Calculated properties

FePS3 in C2/m, 2D sheet, 2 layers by GGA-PBE -> net spin moment 0.77 μB/atom
Sn4Si4C5Ge3 in Pm, neutral point defect V_{Sn} (site 1 of 4), 32-atom cell, from the pure elements by GGA-PBEsol -> defect formation energy 2.68 eV
MoTa(100) surface in Cmmm, 6.4 Å film by GGA-PBE -> density of electronic states g(E) within roughly 0.2 eV on either side of the Fermi level 1.742 states/eV per atom
AlScN2(10-10) surface in R-3m, 5.3 Å film by GGA-PBEsol -> electron affinity 3.72 eV
Bi2Sb4Te9, 2D sheet by rSCAN -> ionization potential 5.32 eV
Al2In5P6As in Imm2 by optB86b-vdW (remark: doubtful: it includes the strain energy of another functional's geometry) -> ΔEf -0.30 eV per atom
GaSb(110) surface in P4/mmm, 11.6 Å film by PET-MAD-S 1.6 (machine-learned potential) -> surface formation energy 0.42 J/m^2
Zn2Mg3O5(010) surface in Immm, 6.4 Å film by LDA -> surface formation energy 1.11 J/m^2
Ge3Si(110) surface in C2/m, 7.6 Å film, hydrogen-capped by GGA-PBEsol -> electron affinity 3.25 eV
CuPt-ordered Ga2PAs, point defect S_{P}, 14.3% S by GGA-PBE -> unit-cell edge length a 4.001 angstrom, c-axis length 19.54 angstrom, average distance from the dopant site to its 4 nearest neighbors 2.508 angstrom, relative change in volume per atom 1.417 %
In4Se3S, point defect Cd_{In} (site 4 of 4) in a sheet, 12.5% Cd by r²SCAN (remark: doubtful) -> ionization potential 6.28 eV
HgCd2S3 in I-4m2, neutral point defect S_{Hg}, under +1% of biaxial strain in the (001) plane, 30-atom cell, from the pure elements by r²SCAN (remark: doubtful: it includes the strain energy of another functional's geometry) -> defect formation energy 2.42 eV
ZrSSe in Imma by PET-OMat-S (machine-learned potential) -> volume per atom 25.2 Å³ per atom
1T-SnSe2, 2D sheet, 1 layer by vdW-DF-cx -> calculated minimum direct band gap 1.098 eV; vs experimental value: bulk SnSe2 (CdI2 type, P-3m1): smallest direct gap 1.62 eV (single crystal, 300 K, forbidden direct transitions, optical absorption edge)
L12 Pd3Fe in Pm-3m, Cr substituting for Fe, 1 in 8 by GGA-PBE -> density of electronic states g(E) within roughly 0.4 eV on either side of the Fermi level 1.036 states/eV per atom, spin polarization P close to the Fermi level -32.81 %, net spin magnetization integrated over the cell 33.59 μ_B, maximum local spin moment 3.317 μ_B
AlGa3InAs5 in P1 by GGA-PBE -> unit-cell edge length a 4.131 angstrom, b lattice parameter 5.839 angstrom, c-axis length 10.93 angstrom